Simulation summary

formula; space group; case; method; calculated lowest direct bandgap [eV]
Cs2PbGeBr6; R-3; at 3 GPa; DD-PBE0; 1.639